Calculated properties

RPBE on rescaled r2SCAN geometries run on Al3Nb (space group No. 139), phosphorus hopping between interstitial positions (remark: not checked against measurements) finished: migration barrier for 3D diffusion without ZPE correction = 0.81 eV, ZPE-corrected 3D migration barrier (ZPE from r2SCAN) = 0.79 eV
RPBE on rescaled r2SCAN geometries run on IrSi (space group No. 62), chlorine hopping between interstitial positions (remark: not checked against measurements; the small cell strains the interstitial, raising its energy; the small cell strains the saddle, raising its energy) finished: migration barrier for 3D diffusion without ZPE correction = 1.17 eV, ZPE-corrected 3D migration barrier (ZPE from r2SCAN) = 1.16 eV
RPBE on rescaled r2SCAN geometries run on VSi2 (space group No. 180), nitrogen hopping between interstitial positions (remark: not checked against measurements) finished: migration barrier for 3D diffusion without ZPE correction = 0.92 eV, ZPE-corrected 3D migration barrier (ZPE from r2SCAN) = 0.88 eV
DFT-r2SCAN run on Ta (space group P42/mnm), S migration by the interstitial mechanism (remark: not checked against measurements) finished: migration barrier for 3D diffusion without ZPE correction = 1.17 eV, activation barrier for 3D migration including zero-point vibrational energy = 1.16 eV
RPBE on rescaled r2SCAN geometries run on AlRh (space group No. 221), sulfur hopping between interstitial positions (remark: not checked against measurements; the small cell strains the interstitial, raising its energy; the small cell strains the saddle, raising its energy) finished: migration barrier for 3D diffusion without ZPE correction = 0.55 eV, ZPE-corrected 3D migration barrier (ZPE from r2SCAN) = 0.54 eV
RPBE on rescaled r2SCAN geometries run on TiB2 (space group No. 191), chlorine hopping between interstitial positions (remark: not checked against measurements; the barrier for three-dimensional diffusion is at rougher settings; one hop wasn't confirmed by a DFT saddle, so a barrier may be higher) finished: migration barrier for 3D diffusion without ZPE correction = 2.09 eV, ZPE-corrected 3D migration barrier (ZPE from r2SCAN) = 2.08 eV
DFT-r2SCAN run on TiRu (space group No. 221), chlorine hopping between interstitial positions (remark: not checked against measurements) finished: migration barrier for 3D diffusion without ZPE correction = 1.28 eV, activation barrier for 3D migration including zero-point vibrational energy = 1.26 eV
PBEsol on rescaled r2SCAN geometries run on Pd (space group No. 225), iodine hopping between interstitial positions (remark: not checked against measurements; run without spin, though r2SCAN would give the crystal moments; the small cell strains the interstitial, raising its energy; the small cell strains the saddle, raising its energy) finished: migration barrier for 3D diffusion without ZPE correction = 0.59 eV, ZPE-corrected 3D migration barrier (ZPE from r2SCAN) = 0.57 eV